Simulation summary

Calculations on CrN [I4/mmm] (-1.5% biaxial strain in the (001) plane) with LDA yield a net magnetization of 0.00 Bohr magnetons per atom.